r2SCAN+rVV10 predicts that monoclinic (P21/c) ZrO2 with Zn on 6.25% of the cation sites and Mo on 6.25% of the cation sites (stress-free, one quasi-random Zr28Zn2Mo2O64 cell) (remark: not checked against measurements) has an average high-frequency dielectric constant ε_∞ of 5.13.
PBEsol predicts that Y/W co-substituted Pca2₁ ZrO2 (Y on 6.25% of cation sites, W on 3.12% of cation sites) (cell and ions relaxed to zero stress, single Zr29Y2WO64 SQS cell) (remark: not checked against measurements) has an average high-frequency dielectric constant ε_∞ of 5.53.
r2SCAN+rVV10 gives orthorhombic Pca2_1 Hf0.5Zr0.5O2 with Ga and Sc on 3.12% and 3.12% of the cation sites and compensating V_O on 1.56% of the O sites (cell and ions relaxed to zero stress, single Hf15Zr15GaScO63 SQS cell) (remark: not checked against measurements) an average high-frequency dielectric constant ε_∞ of 4.85.
PBEsol predicts that Ba/Ta co-substituted Pca2₁ HfO2 (Ba on 3.12% of cation sites, Ta on 6.25% of cation sites) (cell and ions relaxed to zero stress, single Hf29Ta2BaO64 SQS cell) (remark: not checked against measurements) has an average high-frequency dielectric constant ε_∞ of 5.21.
r2SCAN+rVV10 predicts that m-phase ZrO2 (P21/c) containing scandium at 12.5% and molybdenum at 6.25% of all cations (cell and ions relaxed to zero stress, single Zr26Sc4Mo2O64 SQS cell) (remark: not checked against measurements) has an average high-frequency dielectric constant ε_∞ of 5.10.
PBEsol predicts that polar orthorhombic (Pca21) HfO2 with La on 12.5% of the cation sites and F on 6.25% of the anion sites (stress-free, one quasi-random Hf28La4O60F4 cell) (remark: not checked against measurements) has an average high-frequency dielectric constant ε_∞ of 4.96.
r2SCAN+rVV10 predicts that monoclinic (P21/c) ZrO2 with Y on 3.12% of the cation sites and H on 1.56% of the anion sites (stress-free, one quasi-random Zr31YO63H cell) (remark: not checked against measurements) has an average high-frequency dielectric constant ε_∞ of 4.86.
r2SCAN+rVV10 predicts that tetragonal (P42/nmc) HfO2 doped with Sr on 3.12% of the cation sites, with compensating vacancies on 1.56% and uncompensated vacancies on 3.12% of the O sites (cell and ions relaxed to zero stress, single Hf31SrO61 SQS cell) (remark: not checked against measurements; the tetragonal cell is distorted, and is tetragonal only on average) has an average high-frequency dielectric constant ε_∞ of 5.04.
LDA predicts that Nd-doped tetragonal (P42/nmc) ZrO2 with Nd on 6.25% of cation sites and compensating vacancies on 1.56% of O sites (epitaxially strained to the (001) plane of the polar phase at 0% biaxial strain, in its own lowest-energy orientation, single Zr30Nd2O63 SQS) (remark: not checked against measurements) has an average high-frequency dielectric constant ε_∞ of 5.47.
LDA predicts that tetragonal (P42/nmc) HfO2 with Ba on 6.25% of the cation sites and compensating vacancies on 3.12% of the O sites (clamped to the polar phase's (111) plane at 0% biaxial strain, in its own lowest orientation, one quasi-random Hf30Ba2O62 cell) (remark: not checked against measurements; the tetragonal cell is distorted, and is tetragonal only on average) has an average high-frequency dielectric constant ε_∞ of 5.09.
LDA predicts that monoclinic (P21/c) Hf0.25Zr0.75O2 with Sr on 6.25% of the cation sites and compensating vacancies on 3.12% of the O sites (stress-free, one quasi-random Zr23Hf7Sr2O62 cell) (remark: not checked against measurements) has an average high-frequency dielectric constant ε_∞ of 5.10.
LDA predicts that Ca/W co-substituted Pca2₁ Hf0.5Zr0.5O2 (Ca on 3.12% of cation sites, W on 3.12% of cation sites) (cell and ions relaxed to zero stress, single Hf15Zr15CaWO64 SQS cell) (remark: not checked against measurements) has an average high-frequency dielectric constant ε_∞ of 5.38.
LDA predicts that monoclinic (P21/c) Hf0.5Zr0.5O2 with Al on 12.5% of the cation sites and Mo on 6.25% of the cation sites (stress-free, one quasi-random Hf13Zr13Al4Mo2O64 cell) (remark: not checked against measurements) has an average high-frequency dielectric constant ε_∞ of 5.23.
HSE06 predicts that m-phase HfO2 (P21/c) containing yttrium at 9.38% and vanadium at 9.38% of all cations (cell and ions relaxed to zero stress, single Hf26Y3V3O64 SQS cell) (remark: not checked against measurements) has an average high-frequency dielectric constant ε_∞ of 4.42.
PBEsol predicts that Mg+Mo co-substituted HfO2 with the tetragonal P42/nmc structure (cation-site fractions: 6.25% Mg, 6.25% Mo) (cell and ions relaxed to zero stress, single Hf28Mg2Mo2O64 SQS cell) (remark: not checked against measurements; the tetragonal cell is distorted, and is tetragonal only on average) has an average high-frequency dielectric constant ε_∞ of 5.28.
r2SCAN predicts that m-phase HfO2 (P21/c) containing barium at 6.25% and tantalum at 12.5% of all cations (cell and ions relaxed to zero stress, single Hf26Ta4Ba2O64 SQS cell) (remark: not checked against measurements) has an average high-frequency dielectric constant ε_∞ of 4.59.
LDA predicts that Pr-doped tetragonal (P42/nmc) HfO2 with Pr on 18.8% of cation sites and compensating vacancies on 4.69% of O sites (cell and ions relaxed to zero stress, single Hf26Pr6O61 SQS cell) (remark: not checked against measurements; the tetragonal cell is distorted, and is tetragonal only on average; nearer to cubic than to tetragonal) has an average high-frequency dielectric constant ε_∞ of 5.06.
HSE06 predicts that the polar Pca2₁ phase of Hf0.25Zr0.75O2 with 3.12 cat.% Mg and compensating vacancies on 1.56% of O sites (cell and ions relaxed to zero stress, single Zr24Hf7MgO63 SQS cell) (remark: not checked against measurements) has an average high-frequency dielectric constant ε_∞ of 4.55.
LDA gives Tm-doped tetragonal (P42/nmc) Hf0.5Zr0.5O2 with Tm on 12.5% of cation sites and compensating vacancies on 3.12% of O sites (cell and ions relaxed to zero stress, single Hf14Zr14Tm4O62 SQS cell) (remark: not checked against measurements) an average high-frequency dielectric constant ε_∞ of 5.25.
r2SCAN+rVV10 gives P21/c-phase ZrO2 with 6.25% of the cation sites taken by Al and 3.12% of the anion sites taken by Cl (cell and ions relaxed to zero stress, single Zr30Al2O62Cl2 SQS cell) (remark: not checked against measurements) an average high-frequency dielectric constant ε_∞ of 4.79.